Calculated properties

PBEsol gives a (100)-oriented surface of KLiS (No. 129) (film thickness 8.5 Å) an electron affinity χ of 1.53 eV.